Simulation summary

Within optB86b-vdW, a WSSe/MoSe2 heterobilayer with AbA CaC stacking (WSSe on top, Se-W-S from bottom to top) (sites lettered from the bottom, anions in capitals, strained to a common lattice) (remark: not checked against measurements) is found to have a valence band maximum relative to the vacuum above of -5.846 eV and a conduction band minimum relative to the vacuum above of -4.632 eV.
Within r²SCAN, an O atom (bonded to 1 In and 2 Ga; 3.45 Å from the defect) at an O vacancy holding one H (charge +1; as H on metal; the missing O was bonded to 2 Ga and 1 Zn; nearest metals Ga at 1.8 Å, Zn at 2.0 Å, Ga at 2.7 Å, Zn at 3.1 Å and Zn at 3.6 Å) in amorphous InGaZnO4 of low density (5.24 g/cm³) (remark: not checked against measurements; a learned potential made the glass; without the cell's charged background, about 0.2 eV higher per unit of positive charge; with the core hole its sign may differ) is found to have an initial-state O 1s binding-energy shift (relative to its element's mean in the defect-free film) of 0.55 eV and an initial-state O 1s binding-energy shift (relative to the same atom without the defect) of 0.07 eV.
The reaction SiH3Me → SiH2Me* + H* (opening one of the surface's Si-Si bonds; SiH3Me = methylsilane) on Cl-passivated Si(100)-2×1 with each dimer atom bonded to one Cl (1.18 nm² cell) was studied in ωB97M-V//r2SCAN+rVV10 (remark: not checked against measurements), where its reaction energy (from the separated reactants to the adsorbed products) equals 0.62 eV.
Within DD-r2SCAN, the (O_C + V_Si) complex in 4H-carborundum (space group P6_3mc) (on the hexagonal site of C and the quasi-cubic site of Si, net spin 1 μB at charge +1 and 2 μB at charge 0) (remark: may be a broken-symmetry spin state; such values missed their lab check) is found to have a vertical emission energy if radiative (electron capture at charge +1) of 1.99 eV, a vertical photoionization energy (electron release from charge 0) of 2.55 eV, a vertical emission energy if radiative (hole capture at charge 0) of 0.95 eV and a vertical photoionization energy (hole release from charge +1) of 1.51 eV.
The recoil ejection of Mo from the surface of H/Mo(110) at a coverage of 3.6 atoms/nm² (kick along the outward normal to the Mo atom, which has 10 Mo-Mo and 1 Mo-H bonds to the surface and lies 1.07 Å below the highest atom, 0.84 nm² cell at 0 K) was studied in PBEsol on r2SCAN geometries (remark: the same calculation in r2SCAN missed its lab check on differences between elements' cohesive energies), where its frozen-atom removal energy (to take neutral Mo far away with every atom frozen) equals 9.14 eV.
An N atom (bonded to 3 Ga at 1.95 to 1.97 Å and 1 Hf at 2.29 Å; 0.9 Å into the GaN from the interface at the N face (000-1) of GaN) in a stack of HfO2-on-GaN heterostructure with (0001) substrate orientation was studied in HSE06 ΔSCF (remark: atoms' shifts narrowly missed their lab check; one small model of the interface), where its core-level N 1s binding-energy shift (relative to the mean line inside the GaN) equals -0.34 eV.
The reaction O-H* + Ru(EtCp)2 → O-Ru(EtCp)* + EtCpH (Ru(EtCp)2 = bis(ethylcyclopentadienyl)ruthenium) at a full inhibitor layer of 2,2,6,6-tetramethyl-3,5-heptanedione (enol) (bound by Hthd + OH* → C11H19O2* + H2O; 1.4 per nm²), less one molecule per cell, on amorphous SiO2 with 4.1 OH/nm² (1.45 nm² cell, gas at 10 Pa) was studied in transition-state theory on r2SCAN+rVV10 (remark: not checked against measurements; one patch of a glass that a learned potential made; the product can fall back, so it assumes a further step that takes 1 s; the slab has a lower form; with estimated vibrations), where its log10 of the net rate per site in s⁻¹, ignoring competing reactions (150 °C) equals -10.8, its log10 of the net rate per site in s⁻¹, ignoring competing reactions (250 °C) equals -11.5 and its log10 of the net rate per site in s⁻¹, ignoring competing reactions (350 °C) equals -11.9.
wurtzite-type Al0.67Sc0.33N with lanthanum substituted on 12.5% of the cation sites (stress-free, one quasi-random Al26Sc16La6N48 cell, single domain) was studied in LDA (remark: not checked against measurements), where its elastic constant C11 equals 231 GPa, its elastic constant C12 equals 142 GPa, its elastic constant C13 equals 122 GPa, its elastic constant C33 equals 193 GPa and its elastic constant C44 equals 75 GPa.